Simulation summary

CaAl2TiO6 (space group R3) by DFT-PBEsol => minimum optical phonon frequency ω_min at the Γ point (imaginary modes negative) 161.9 cm⁻¹, mean electronic dielectric constant ε∞ 4.397, n∞ (orientational average) 2.097, ne − no -0.099
MgSc₂C (space group R3̄m), in the MgSc₂O lattice by DFT-r2SCAN => minimum optical phonon frequency ω_min at the Γ point (imaginary modes negative) 116.4 cm⁻¹, phonon-limited basal-plane resistivity at 300 K 19.22 μΩ·cm, ρph(300 K) along c 184.4 μΩ·cm, λ 0.220, electronic mean free path at T = 300 K 8.649 nm